DFT results

At the r2SCAN+rVV10 level, NaPmSe₂ (#166) shows an energy offset between the first and second valence bands of 0.00 eV. At the r2SCAN+rVV10 level, Li₂AgScI₆ (#146) shows an energy offset between the first and second valence bands of 0.00 eV.